Calculated properties

With r2SCAN + spin-orbit coupling, we obtain for LiIrAl2 (Fm-3m) (remark: not checked against measurements) a Sharvin conductance per unit area through the (001) plane of 0.841 ×10¹⁵ S/m², a Sharvin conductance per unit area through the (110) plane of 0.842 ×10¹⁵ S/m², a Sharvin conductance per unit area through the (111) plane of 0.835 ×10¹⁵ S/m² and a mean ballistic G/A, averaged over all planes of 0.842 ×10¹⁵ S/m².
With DFT-LDA, we obtain for SrTiO3 (perovskite, 8 f.u.) with Ga-for-Ti substitution (×2) and O vacancy (×1) (lowest arrangement found, stress-free, space group Pmm2, pseudocubic axes a ≤ b ≤ c) (remark: not checked against measurements; the cell is polar, so this may be a frozen ferroelectric's response; omits the quantum motion that keeps real SrTiO3 non-polar; includes local shifts around the defects) an ionic polarisation using formal charges of 3.0 μC/cm2.
Calculations on an O atom (bonded to 1 In, 1 Ga and 2 Zn; 3.59 Å from the defect) at an O vacancy (charge 0; the missing O was bonded to 2 In and 1 Ga; nearest metals In at 1.7 Å, In at 2.1 Å, Ga at 2.4 Å, Ga at 3.1 Å and Ga at 3.4 Å) in amorphous InGaZnO4 cooled from the melt at 270 K/ps with LAK on r2SCAN geometries (remark: such values missed their lab check; a learned potential made the glass; the structure isn't a minimum in HSE06) yield a C_Q (e²qQ/h) of ¹⁷O of 4.07 MHz.
Calculations on the reaction O-H* + Hf(NEtMe)4 → O-Hf(NEtMe)3* + HNEtMe (Hf(NEtMe)4 = tetrakis(ethylmethylamido)hafnium) at a full inhibitor layer of aniline (bound by aniline + OH* → C6H6N* + H2O; 4.2 per nm²) on amorphous HfO2 surface with an OH density of 6.7 nm⁻² (supercell area of 1.19 nm²) with HSE06-D3(BJ)//r2SCAN+rVV10 (remark: not checked against measurements; a surface atom is drawn up, over an unknown barrier; an unconfirmed saddle; one patch of a glass that a learned potential made) yield a ΔE‡ relative to the separated reactants of 1.57 eV and a shift of the transition-state energy by the inhibitor, inhibited less uninhibited surface, each at its best site of 3.76 eV.
With LC-ωPBE-D3(BJ)/SMD//B3LYP-D4, we obtain for the aqueous cleavage of the Si-O bond of Si(OSiH3)(OH)2-OSiH3 (a cluster model of SiO2) by HF with H3O⁺ (3 further explicit waters, etchant at 1 mol/L, its parts already together, associative path) (remark: this method missed its lab check) an activation free energy at 25 °C (largest rise from the reactants or any earlier minimum) of 72.7 kJ/mol and a log10 k (Eyring, per bond, k in s⁻¹, 25 °C, 1 M preassociated etchant) of 0.1.
With r2SCAN on HSE06 geometries, we obtain for Cu on Si's site in 4H-SiC (P63mc) (4H polytype, charge -2, spin 1/2, on the hexagonal site of Si, about Cs symmetry, nucleus: Si with 4 C at 1.85 to 1.91 Å, 3.05 Å from the atom with the most spin, mean of 2 alike) a ∫(ρ↑ − ρ↓) dV over the atom's Voronoi cell of 0.013 electrons.
With r2SCAN-D4/SMD//B3LYP-D4, we obtain for the aqueous cleavage of the Si-N bond of Si(NHSiH3)2(OH)-NHSiH3 (a cluster model of silicon nitride) by water (helped by H2PO4⁻) (3 further explicit waters, etchant at 1 mol/L, associative path) (remark: this method missed its lab check; ωB97M-V's Si-N barriers are far below those from measured etch rates) an activation free energy at 25 °C (largest rise from the reactants or any earlier minimum) of 71.5 kJ/mol and a decadic logarithm of the Eyring–Polanyi rate per bond in s⁻¹ at 25 °C with etchant at 1 mol dm⁻³ of 0.3.
Calculations on NaLuPd6O8 (Pm-3) (relaxed using the r2SCAN functional) with DFT (PBEsol) (remark: it has a gap, or nearly one, in some functional, so may be no metal) yield a vF (Fermi-surface average) of 2.12 ×10⁵ m/s.